Relaxed structures from a DFT study of randomly placed Hf atoms on Al sites in NiAl (Pm-3m); 11.8 per 100 lattice sites, or 24% of the Al sites

They can include metastable forms, forms that only their symmetry keeps from distorting, and reference structures, such as a clean host or a free molecule. Many lattices were held, and may come from another functional. Learned potentials proposed many of the starting structures, and made any amorphous part.

A periodic cell (81 Al, 25 Hf and 106 Ni atoms), relaxed in PBEsol with the lattice free:
212
Lattice="0.028 -11.7788 5.8716 2.9696 -5.9041 -11.7582 14.6605 2.9009 2.9181" pbc="T T T"
Al 4.497 -7.344 -10.356
Ni 3.038 -5.859 -8.962
Ni 6.011 -5.893 -8.954
Ni 5.962 -8.879 -8.923
Ni 3.047 -8.801 -8.902
Ni 8.87 -5.864 -8.885
Ni 11.791 -5.863 -8.817
Al 4.507 -10.364 -7.454
Al 7.361 -10.386 -7.455
Al 7.456 -7.407 -7.492
Al 4.489 -4.433 -7.471
Al 7.447 -4.444 -7.513
Al 4.523 -13.311 -7.381
Al 10.298 -7.388 -7.411
Al 13.159 -7.392 -7.385
Hf 4.524 -7.341 -7.39
Al 13.219 -4.467 -7.355
Al 10.311 -4.426 -7.439
Al 16.155 -4.424 -7.315
Ni 6.07 -5.781 -6.089
Ni 6.077 -3.062 -6.142
Ni 3.124 -11.879 -6.005
Ni 5.945 -11.817 -5.952
Ni 6.002 -8.969 -6.019
Ni 8.818 -8.868 -6.002
Ni 3.117 -8.796 -5.951
Ni 8.886 -5.906 -6.02
Ni 11.713 -5.889 -5.959
Ni 8.846 -2.988 -6.028
Ni 3.065 -17.601 -5.852
Ni 3.06 -14.767 -5.902
Ni 5.971 -14.717 -5.908
Ni 8.732 -11.828 -5.935
Ni 11.71 -8.768 -5.914
Ni 14.544 -8.816 -5.87
Ni 14.596 -5.897 -5.885
Ni 11.749 -3.084 -5.911
Ni 14.624 -3.034 -5.879
Ni 2.927 -5.976 -5.84
Al 4.566 -16.197 -4.475
Al 7.429 -16.154 -4.462
Hf 10.373 -13.208 -4.465
Hf 16.167 -10.395 -4.502
Hf 7.336 -7.414 -4.477
Al 10.279 -7.367 -4.469
Al 13.126 -7.348 -4.463
Al 16.145 -4.445 -4.5
Hf 4.469 -4.315 -4.521
Hf 16.209 -1.486 -4.452
Al 10.381 -16.169 -4.425
Al 13.308 -13.353 -4.431
Al 4.514 -13.256 -4.446
Al 7.348 -13.236 -4.432
Hf 13.072 -10.408 -4.413
Hf 4.446 -10.29 -4.398
Al 7.398 -10.348 -4.428
Al 10.202 -10.263 -4.446
Al 10.333 -4.516 -4.417
Al 13.161 -4.473 -4.415
Hf 7.476 -4.447 -4.38
Hf 10.296 -1.564 -4.41
Al 13.221 -1.547 -4.367
Al 4.463 -7.322 -4.336
Hf 16.164 -7.344 -4.333
Hf 1.391 -4.419 -4.305
Ni 3.113 -14.867 -3.133
Ni 5.982 -14.728 -3.02
Ni 8.861 -14.719 -3.012
Ni 8.789 -11.783 -2.976
Ni 14.55 -8.836 -2.968
Ni 11.703 -8.725 -2.965
Ni 14.607 -3.056 -2.972
Ni 11.843 -14.756 -2.92
Ni 14.636 -14.755 -2.87
Ni 14.639 -11.87 -2.891
Ni 5.953 -11.769 -2.905
Ni 8.844 -8.809 -2.896
Ni 2.866 -6.042 -2.869
Ni 8.914 -5.99 -2.869
Ni 14.465 -5.967 -2.945
Ni 11.717 -5.944 -2.916
Ni 11.727 -3.091 -2.894
Ni 2.811 -2.807 -2.909
Ni 11.897 -11.989 -2.763
Ni 2.879 -11.641 -2.791
Ni 2.923 -8.872 -2.793
Ni 5.932 -8.82 -2.818
Ni 6.004 -5.983 -2.768
Ni 8.909 -3.033 -2.765
Ni 6.122 -3.176 -2.645
Hf 4.394 -13.296 -1.478
Al 10.308 -13.316 -1.49
Al 16.159 -13.328 -1.536
Al 7.427 -13.231 -1.528
Hf 10.35 -10.364 -1.496
Al 7.366 -10.296 -1.462
Hf 16.137 -4.615 -1.54
Hf 4.357 -4.517 -1.454
Al 13.146 -1.526 -1.523
Hf 4.534 -1.417 -1.536
Al 13.251 -13.344 -1.369
Al 1.405 -10.277 -1.434
Al 4.429 -10.283 -1.415
Al 13.237 -10.301 -1.442
Hf 16.205 -10.335 -1.444
Al 1.411 -7.418 -1.427
Al 4.412 -7.448 -1.425
Al 7.43 -7.407 -1.38
Al 10.316 -7.388 -1.411
Al 13.168 -7.415 -1.445
Al 16.108 -7.446 -1.442
Al 10.314 -4.533 -1.421
Al 13.147 -4.507 -1.444
Al 1.445 -4.429 -1.397
Al 7.465 -1.529 -1.42
Al 10.337 -1.511 -1.419
Al 1.492 -1.378 -1.445
Al 7.484 -4.571 -1.307
Ni 8.8 -11.806 -0.002
Ni 11.845 -11.829 0.025
Ni 14.617 -11.812 0.008
Ni 2.856 -11.695 -0.011
Ni 5.891 -11.678 -0.021
Ni 2.867 -8.844 0.011
Ni 5.914 -8.816 0.02
Ni 8.874 -8.839 0.03
Ni 2.879 -6.013 0.045
Ni 14.569 -5.982 0.031
Ni 14.607 -3.178 0.002
Ni 5.918 -3.097 0.043
Ni 11.732 -3.081 -0.01
Ni 8.937 -3.045 0.042
Ni 2.934 -2.915 -0.016
Ni 2.993 0.049 0.001
Ni 8.907 0.009 -0.021
Ni 11.733 0.033 -0.036
Ni 14.63 0.116 -0.002
Ni 11.779 -8.839 0.057
Ni 14.622 -8.826 0.057
Ni 5.899 -6.009 0.054
Ni 8.918 -5.989 0.099
Ni 11.751 -5.965 0.055
Ni 5.819 0.087 0.111
Ni 2.743 -14.503 0.178
Al 4.319 -13.138 1.437
Al 7.413 -10.282 1.417
Al 4.34 -10.231 1.377
Al 4.387 -7.402 1.42
Al 1.534 -4.435 1.441
Al 4.423 -1.52 1.431
Hf 7.376 -1.492 1.446
Hf 13.215 -1.549 1.395
Al 10.226 1.48 1.441
Hf 7.218 -13.276 1.523
Al 1.398 -13.09 1.512
Al 1.457 -10.284 1.457
Al 10.321 -10.34 1.475
Al 13.216 -10.332 1.462
Al 16.078 -10.292 1.484
Al 1.45 -7.431 1.484
Al 7.392 -7.413 1.483
Al 10.335 -7.445 1.466
Al 13.193 -7.392 1.501
Al 4.409 -4.492 1.459
Al 7.397 -4.528 1.457
Al 10.312 -4.5 1.488
Al 13.176 -4.519 1.52
Al 10.3 -1.486 1.456
Hf 13.17 1.536 1.519
Ni 5.734 -11.55 2.717
Ni 5.838 -8.823 2.834
Ni 11.816 -11.77 2.912
Ni 2.928 -11.654 2.922
Ni 14.642 -11.749 2.936
Ni 8.865 -8.873 2.88
Ni 11.801 -8.866 2.908
Ni 2.942 -8.828 2.89
Ni 14.609 -8.81 2.933
Ni 2.956 -5.977 2.857
Ni 5.85 -5.994 2.856
Ni 8.9 -5.996 2.883
Ni 11.762 -5.985 2.928
Ni 0.123 -5.934 2.896
Ni 5.871 -3.049 2.86
Ni 8.879 -3.015 2.899
Ni 11.68 -3.004 2.916
Ni 11.648 -0.002 2.941
Ni 14.708 0.002 2.946
Ni 8.926 -11.8 2.95
Ni 14.642 -5.971 2.957
Ni 14.696 -3.072 2.971
Al 10.346 -10.326 4.347
Al 10.324 -7.476 4.293
Al 7.326 -7.432 4.321
Hf 7.32 -10.351 4.376
Al 1.518 -10.281 4.402
Al 13.213 -10.295 4.384
Al 4.389 -10.24 4.37
Al 4.42 -7.39 4.351
Al 13.21 -7.403 4.404
Hf 7.383 -4.511 4.381
Al 10.322 -4.47 4.372
Al 13.176 -4.494 4.361
Hf 13.186 -1.516 4.406
Ni 8.964 -6.099 5.644
Ni 8.9 -8.846 5.793
Ni 11.739 -8.847 5.801
Ni 11.699 -6.016 5.78
Ni 14.699 -6.001 5.834
Ni 5.833 -8.809 5.867
Ni 14.676 -8.769 5.871
Al 13.185 -7.376 7.359

A periodic cell (81 Al, 25 Hf and 106 Ni atoms), relaxed in PBEsol with the lattice free:
212
Lattice="-2.9307 5.8459 -11.6624 3.0642 -11.8532 -5.9444 -14.7121 -2.8394 0.0559" pbc="T T T"
Hf -4.323 -4.444 -16.202
Al -7.207 -7.568 -16.083
Al -4.216 -7.494 -16.086
Al -10.171 -7.446 -16.114
Al -7.199 -4.473 -16.068
Al -1.375 -4.425 -16.085
Al -13.182 -7.25 -16.046
Ni -11.36 -3.234 -14.942
Ni -8.65 -2.98 -14.789
Ni -8.645 -8.945 -14.673
Ni -11.786 -8.814 -14.666
Ni -8.592 -6.063 -14.695
Ni -5.745 -6.051 -14.673
Ni -11.619 -5.908 -14.688
Ni -2.822 -5.93 -14.73
Ni 0.097 -5.91 -14.714
Ni -5.764 -2.885 -14.709
Ni -2.848 -2.889 -14.662
Ni -14.689 -5.812 -14.588
Ni -14.83 -2.833 -14.464
Hf -10.479 -1.412 -13.253
Al -10.256 -10.336 -13.194
Al -13.172 -10.224 -13.197
Hf -10.167 -7.478 -13.196
Al -7.156 -7.486 -13.233
Al -4.304 -7.462 -13.233
Hf -1.376 -7.42 -13.237
Al -13.198 -7.298 -13.172
Hf -10.03 -4.452 -13.19
Al -7.177 -4.504 -13.201
Hf -4.309 -4.439 -13.156
Al -1.385 -4.433 -13.215
Hf -13.119 -4.258 -13.196
Hf -7.291 -1.528 -13.119
Al -4.322 -1.455 -13.14
Al -1.462 -1.528 -13.106
Al -7.298 1.44 -13.104
Al -4.418 1.368 -13.08
Al -16.152 -1.47 -12.921
Al -13.362 -1.342 -12.942
Ni -8.607 -8.957 -11.766
Ni -5.746 -8.907 -11.81
Ni -2.864 -8.913 -11.778
Ni 0.103 -8.88 -11.782
Ni 0.052 -5.909 -11.752
Ni -11.742 -8.861 -11.722
Ni -8.518 -6.108 -11.714
Ni -11.662 -5.952 -11.692
Ni -5.764 -6.004 -11.72
Ni -14.718 -5.865 -11.678
Ni -2.842 -5.929 -11.687
Ni -2.865 -2.948 -11.653
Ni -5.792 -2.965 -11.603
Ni -14.8 -2.915 -11.555
Ni -2.934 -0.06 -11.586
Ni -8.749 0.023 -11.642
Ni -5.798 -0.03 -11.586
Ni -11.855 0.241 -11.59
Ni -2.912 2.83 -11.591
Ni -11.778 2.935 -11.569
Ni -8.758 2.887 -11.568
Ni -5.863 2.867 -11.622
Ni -11.457 -3.124 -11.533
Ni -8.737 -2.906 -11.541
Ni -14.792 0.106 -11.479
Ni -14.857 3.096 -11.518
Hf -4.375 -10.443 -10.353
Al -7.228 -10.366 -10.268
Al -10.172 -10.271 -10.321
Al -13.232 -10.224 -10.274
Al -10.083 -7.493 -10.279
Al -7.126 -7.528 -10.307
Al -13.164 -7.388 -10.307
Al -4.277 -7.407 -10.313
Al -1.38 -7.389 -10.28
Al -9.953 -4.727 -10.304
Al -7.195 -4.491 -10.295
Al -1.433 -4.475 -10.279
Al -10.193 -1.38 -10.256
Hf -13.229 -4.47 -10.15
Al -4.329 -4.47 -10.226
Al -7.278 -1.453 -10.163
Al -4.359 -1.521 -10.199
Al -1.464 -1.537 -10.161
Al -7.309 1.411 -10.187
Al -4.377 1.432 -10.176
Al -1.5 1.43 -10.158
Al -10.249 1.456 -10.178
Al -4.417 4.404 -10.218
Al -16.287 1.591 -10.148
Al -13.338 1.601 -10.109
Hf -13.1 -1.453 -10.05
Ni -11.268 -3.292 -9.064
Ni -11.651 -8.859 -8.946
Ni -8.509 -6.112 -8.882
Ni -11.56 -6.044 -8.899
Ni -5.761 -5.966 -8.858
Ni 0.068 -5.956 -8.872
Ni -8.659 -11.738 -8.761
Ni -11.792 -11.6 -8.785
Ni -8.588 -8.897 -8.815
Ni -5.686 -8.853 -8.785
Ni 0.104 -8.767 -8.803
Ni -2.834 -8.723 -8.813
Ni -2.878 -5.907 -8.839
Ni 0.072 -3.201 -8.823
Ni -8.656 -3.004 -8.849
Ni -5.83 -3.006 -8.825
Ni -2.923 -3.015 -8.776
Ni -5.802 -0.029 -8.756
Ni -5.873 2.866 -8.779
Ni -2.969 2.95 -8.798
Ni -5.72 -11.952 -8.713
Ni -14.853 -2.756 -8.665
Ni -2.924 -0.07 -8.736
Ni -8.806 0.007 -8.733
Ni -14.828 0.143 -8.721
Ni -11.775 0.238 -8.7
Ni -8.772 2.874 -8.737
Al -13.007 -7.47 -7.511
Al -9.999 -4.65 -7.482
Al -7.127 -10.375 -7.359
Al -1.298 -10.218 -7.351
Al -7.141 -7.466 -7.377
Al -10.1 -7.448 -7.431
Al -4.292 -7.32 -7.376
Al -1.364 -7.307 -7.362
Al -7.228 -4.512 -7.434
Al -4.364 -4.461 -7.378
Al -1.437 -4.508 -7.396
Hf -10.491 -1.672 -7.372
Al -7.296 -1.512 -7.383
Al -10.243 -13.148 -7.276
Hf -4.146 -10.411 -7.31
Hf -10.184 -10.265 -7.327
Al -13.161 -10.187 -7.328
Al 1.576 -10.176 -7.268
Hf -12.876 -4.156 -7.259
Al -4.401 -1.519 -7.349
Al -7.299 1.443 -7.347
Al -4.423 1.445 -7.318
Al -10.243 1.465 -7.254
Al -1.57 1.54 -7.302
Hf -1.302 -1.59 -7.178
Al -13.437 -1.23 -7.165
Ni -14.3 -6.117 -6.184
Ni -11.571 -6.135 -6.065
Ni -8.644 -6.073 -6.064
Ni -8.655 -3.024 -6.06
Ni 0.143 -5.884 -5.967
Ni -5.879 -3.055 -5.955
Ni -8.815 -0.077 -6.012
Ni -5.674 -11.959 -5.877
Ni -8.695 -11.784 -5.862
Ni 0.232 -11.776 -5.913
Ni -8.582 -8.881 -5.913
Ni -5.648 -8.823 -5.936
Ni 0.119 -8.667 -5.87
Ni -2.806 -8.645 -5.913
Ni -5.795 -5.902 -5.947
Ni -2.862 -5.84 -5.911
Ni -3.088 -2.983 -5.891
Ni -5.872 -0.079 -5.909
Ni -2.98 0.031 -5.932
Ni -11.672 -14.544 -5.821
Ni -11.742 -11.616 -5.772
Ni -11.706 -8.796 -5.818
Ni -11.815 0.124 -5.792
Ni -14.873 0.218 -5.764
Ni -2.908 -12.007 -5.731
Ni -14.876 -2.577 -5.684
Ni -12.204 -2.525 -5.505
Al -7.059 -10.442 -4.58
Hf -10.541 -4.354 -4.579
Al -7.128 -7.411 -4.512
Al -4.291 -7.284 -4.482
Hf -1.29 -4.214 -4.487
Al -7.373 -1.627 -4.481
Al -4.467 -1.557 -4.455
Al -10.225 -10.266 -4.41
Al 1.546 -7.28 -4.393
Al -13.082 -7.248 -4.373
Al -1.358 -7.233 -4.424
Hf -7.471 -4.537 -4.352
Al -4.396 -4.438 -4.432
Hf -13.587 -4.385 -4.313
Hf -10.269 -1.44 -4.334
Al -1.725 -1.266 -4.306
Hf -4.441 1.445 -4.302
Al -1.542 1.609 -4.332
Hf -10.072 -7.339 -4.221
Al -13.416 -1.123 -4.177
Ni -6.053 -0.243 -3.092
Ni -2.848 -5.843 -2.997
Ni -5.735 -5.843 -2.945
Ni 0.062 -5.837 -2.902
Ni -5.866 -3.006 -2.927
Ni -3.006 -3.008 -2.912
Ni -11.972 -2.762 -2.825
Ni -14.806 -2.568 -2.772
Ni -11.876 -5.735 -2.709
Ni -8.921 -2.944 -2.726
Ni -2.808 0.264 -2.706
Ni -9.17 -5.514 -2.585
Ni 0.159 -3.155 -2.648
Hf -1.383 -1.499 -1.473
Hf -4.444 -1.364 -1.451
Al -7.298 -4.353 -1.381
Al -7.365 -1.573 -1.411
Al -13.277 -4.235 -1.315
Al -10.535 -4.174 -1.282
Al -10.351 -1.407 -1.327

A periodic cell (81 Al, 25 Hf and 106 Ni atoms), relaxed in PBEsol with the lattice free:
212
Lattice="0.0104 -5.8861 11.7693 -8.8293 8.8466 5.8854 -11.7462 -8.8172 -2.947" pbc="T T T"
Hf -13.103 -7.397 -1.558
Al -10.188 -7.425 -1.386
Ni -8.777 -2.872 -0.051
Ni -11.703 -8.916 0.01
Ni -8.689 -5.938 0.003
Ni -5.9 -2.9 -0.013
Ni -14.644 -5.874 0.115
Ni -11.783 -5.907 0.108
Al -13.241 -7.426 1.443
Al -10.25 -7.417 1.426
Al -7.285 -4.369 1.426
Al -16.13 -4.339 1.443
Al -13.205 -1.406 1.42
Hf -10.215 -4.397 1.492
Al -4.466 -4.382 1.463
Al -13.219 -4.317 1.516
Al -7.334 -1.494 1.481
Al -4.434 -1.504 1.479
Al -1.527 -1.495 1.498
Al -10.246 -1.426 1.467
Hf -4.332 1.471 1.51
Ni -8.635 -6.021 2.781
Ni -11.772 -8.864 2.917
Ni -8.694 -8.849 2.917
Ni -11.804 -5.888 2.883
Ni -5.843 -5.934 2.883
Ni -14.705 -5.837 2.872
Ni -5.846 -2.906 2.949
Ni -17.614 -2.773 2.939
Ni -14.673 -2.84 2.882
Ni -11.773 -2.809 2.929
Ni -14.698 -0.045 2.899
Ni -11.763 -0.035 2.924
Ni -8.881 2.906 2.934
Ni -5.838 2.98 2.946
Ni -11.794 -11.7 2.968
Ni -3.016 -2.914 3.012
Ni -8.809 -2.798 2.975
Ni -5.879 -0.051 2.961
Ni -2.963 -0.11 3
Ni -17.597 -0.031 2.956
Ni -8.79 -0.031 2.954
Al -13.237 -10.291 4.409
Al -10.254 -10.267 4.426
Al -7.263 -7.39 4.412
Hf -13.223 -7.33 4.419
Hf -10.177 -7.346 4.379
Al -13.256 -4.359 4.414
Hf -7.314 -4.449 4.373
Al -4.389 -4.421 4.432
Hf -16.17 -4.327 4.405
Al -19.061 -1.456 4.444
Al -13.25 -1.474 4.422
Al -1.48 -1.517 4.412
Al -16.097 -1.405 4.428
Al -10.286 -1.401 4.433
Al -7.352 -1.447 4.44
Al -16.167 1.414 4.422
Al -10.274 1.423 4.43
Al -4.412 1.436 4.412
Hf -13.247 1.485 4.381
Al -7.354 1.46 4.388
Hf -10.4 4.442 4.351
Al -13.308 4.461 4.441
Hf -7.321 4.473 4.411
Hf -10.34 -4.318 4.497
Al -4.462 -1.497 4.451
Ni -2.938 -0.11 5.842
Ni -5.907 -0.014 5.835
Ni -5.855 2.887 5.814
Ni -11.815 -11.701 5.885
Ni -14.706 -8.815 5.912
Ni -11.737 -8.806 5.905
Ni -8.729 -8.838 5.902
Ni -5.845 -5.902 5.906
Ni -14.684 -2.881 5.948
Ni -11.874 -2.878 5.923
Ni -5.856 -2.929 5.894
Ni -2.983 -2.91 5.896
Ni -17.576 -2.793 5.925
Ni -17.567 -0.048 5.918
Ni -14.685 -0.014 5.917
Ni -11.806 -0.035 5.894
Ni -8.775 0.037 5.888
Ni -14.717 2.947 5.908
Ni -8.843 2.955 5.856
Ni -11.829 5.938 5.887
Ni -8.858 5.958 5.865
Ni -8.772 8.655 5.914
Ni -14.726 -5.861 5.983
Ni -11.744 -5.875 5.996
Ni -8.786 -5.859 6.006
Ni -8.696 -2.93 5.951
Ni -11.835 2.993 5.953
Al -10.219 -10.254 7.284
Al -13.29 -10.194 7.277
Al -7.317 -7.359 7.318
Al -4.429 -7.335 7.332
Al -4.409 -4.409 7.311
Al -7.292 -1.434 7.342
Al -16.099 1.422 7.323
Hf -4.437 1.419 7.334
Al -10.333 1.494 7.309
Al -7.359 1.519 7.324
Al -7.342 4.472 7.344
Al -10.246 -7.363 7.363
Al -16.185 -7.344 7.374
Al -13.233 -7.337 7.399
Al -16.137 -4.361 7.406
Al -13.238 -4.376 7.362
Al -10.28 -4.435 7.425
Al -7.295 -4.418 7.387
Al -1.527 -4.396 7.356
Al -13.256 -1.451 7.402
Hf -10.256 -1.454 7.388
Al -4.416 -1.5 7.366
Al -19.06 -1.4 7.417
Al -16.116 -1.45 7.361
Al -13.226 1.454 7.369
Hf -10.302 4.452 7.444
Ni -11.924 -11.558 8.594
Ni -14.746 -8.758 8.805
Ni -11.73 -8.796 8.768
Ni -8.745 -8.752 8.812
Ni -5.912 -8.79 8.82
Ni -17.579 -5.873 8.837
Ni -14.7 -5.895 8.805
Ni -11.748 -5.916 8.808
Ni -8.786 -5.924 8.812
Ni -5.902 -5.94 8.77
Ni -2.951 -5.917 8.772
Ni -8.804 -3.038 8.819
Ni -14.709 -2.875 8.84
Ni -11.766 -2.932 8.832
Ni -5.886 -2.933 8.754
Ni -2.962 -2.924 8.774
Ni -17.557 -2.843 8.834
Ni -14.687 -0.007 8.809
Ni -11.848 0.018 8.831
Ni -5.9 -0.003 8.842
Ni -8.741 0.098 8.769
Ni -8.738 2.921 8.794
Ni -11.902 2.977 8.834
Ni -8.633 -11.836 8.864
Ni -5.865 2.917 8.871
Ni -8.825 6.021 8.875
Hf -10.222 -10.358 10.205
Al -4.432 -7.405 10.24
Al -10.278 -7.344 10.247
Al -1.504 -4.44 10.229
Al -7.279 -10.275 10.314
Hf -13.261 -10.22 10.337
Al -16.123 -7.316 10.276
Al -13.21 -7.325 10.276
Al -7.335 -7.335 10.272
Al -7.361 -4.459 10.262
Al -16.15 -4.392 10.279
Hf -13.233 -4.408 10.312
Al -10.262 -4.449 10.265
Hf -4.442 -4.423 10.253
Hf -19.094 -4.348 10.334
Al -10.35 -1.458 10.323
Hf -7.402 -1.485 10.324
Al -16.129 -1.422 10.312
Al -13.228 -1.435 10.301
Al -4.432 -1.419 10.27
Al -13.293 1.483 10.308
Hf -10.308 1.507 10.251
Hf -7.357 4.473 10.274
Al -7.323 1.491 10.35
Al -10.341 4.467 10.362
Ni -2.97 -6.02 11.733
Ni -11.698 -5.922 11.745
Ni -8.818 -5.929 11.713
Ni -8.946 -2.992 11.737
Ni -2.937 -2.825 11.655
Ni -14.714 -8.708 11.804
Ni -11.678 -8.735 11.758
Ni -5.872 -6.021 11.756
Ni -17.561 -5.87 11.767
Ni -14.731 -5.923 11.777
Ni -11.692 -2.989 11.799
Ni -17.533 -2.899 11.796
Ni -14.765 -2.903 11.762
Ni -14.71 0.009 11.783
Ni -5.866 0.045 11.803
Ni -11.818 0.052 11.768
Ni -8.827 0.069 11.827
Ni -11.814 2.971 11.78
Ni -8.875 2.983 11.831
Ni -5.766 -2.799 11.852
Al -13.243 -4.456 13.214
Al -10.306 -4.494 13.235
Al -16.108 -4.431 13.226
Hf -7.348 -4.405 13.183
Al -10.26 -1.44 13.183
Al -10.33 1.504 13.228
Al -7.329 1.493 13.228
Al -16.165 -7.329 13.25
Hf -19.116 -4.359 13.347
Hf -13.225 -1.496 13.276
Al -16.183 -1.432 13.283
Al -7.368 -1.424 13.255
Al -4.424 -1.383 13.287
Ni -11.681 -3.068 14.622
Ni -14.787 -2.943 14.726
Ni -11.788 0.142 14.667
Ni -8.834 0.077 14.661
Ni -5.837 0.103 14.694
Ni -8.851 2.944 14.698
Al -7.335 1.514 16.113
Al -10.298 1.517 16.158
